{"formula": "amorphous InGaZnO4 (a-InGaZnO4)", "case": "Zn atom (bonded to 3 O and 1 H; to 4 O without the defect; 1.57 Å from the defect) at an O vacancy holding one H (charge -1; as H on metal; the missing O was bonded to 2 Ga and 1 Zn; nearest metals Zn at 1.6 Å, Ga at 1.8 Å, Ga at 1.9 Å, Zn at 3.2 Å and In at 3.3 Å)", "xc": "LAK on r2SCAN geometries", "remark": "such values missed their lab check; a learned potential made the glass; it may ionize in a larger cell; metals trap two of the electrons, and in HSE06 such forms are almost never as stable as charge +1", "zinc-67 quadrupolar coupling C_Q [MHz]": 18.9}